We ran r²SCAN+rVV10 on Zn<sub>2</sub>GaSbN<sub>4</sub> (No. 31) and found that its volume per atom is 12.3 Å3/atom.
We ran r²SCAN on Lu<sub>3</sub>CuO<sub>5</sub> (No. 14) and found that its volume per atom is 14.4 Å3/atom.
When Cm<sub>6</sub>NiAs<sub>2</sub> (No. 189) is calculated with r²SCAN, the volume per atom is 25.7 Å3/atom.
We ran r²SCAN on LaAgRuO<sub>4</sub> (No. 14) and found that its volume per atom is 13.6 Å3/atom.
We ran r²SCAN on SrSc2O2 (I4/mmm) and found that its volume per atom is 20.3 Å3/atom.
When Sn<sub>3</sub>Se<sub>5</sub> (No. 6) is calculated with r²SCAN+rVV10, the volume per atom is 26.5 Å3/atom.
We ran r²SCAN on LiPt2Al (P4/mmm) and found that its volume per atom is 13.4 Å3/atom.
When LaBiO<sub>2</sub> (No. 11) is calculated with r²SCAN+rVV10, the volume per atom is 21.8 Å3/atom.
We ran r²SCAN+rVV10 on CdGeAs2 (P-4m2) and found that its volume per atom is 25.0 Å3/atom.
We ran r²SCAN on Ta<sub>3</sub>CoB<sub>4</sub> (No. 47) (no spin) and found that its volume per atom is 10.3 Å3/atom.
We ran r²SCAN+D4 on Bi<sub>4</sub>As<sub>2</sub>Te<sub>3</sub> (No. 164) and found that its volume per atom is 31.4 Å3/atom.
We ran r²SCAN on MnFe5B3 (Fmmm) and found that its volume per atom is 9.3 Å3/atom.
When NiNb2N4 (C2/m) is calculated with r²SCAN, the volume per atom is 12.2 Å3/atom.
When Co3Ga2Ge (Cmmm) is calculated with r²SCAN, the volume per atom is 11.7 Å3/atom.
When Ba<sub>3</sub>La<sub>2</sub>Sb<sub>4</sub> (No. 11) is calculated with r²SCAN, the volume per atom is 38.4 Å3/atom.
When VCr3Al2 (P-3m1) is calculated with r²SCAN, the volume per atom is 14.0 Å3/atom.